Q: What does DFT-r2SCAN give for Hf2Ru5GaSi2 (P4/mbm)?
A: The nearest neighbours (Ru–Si) is 2.33 Å, the nearest neighbours (Ru–Ga) is 2.63 Å and the nearest neighbours (Hf–Si) is 2.71 Å.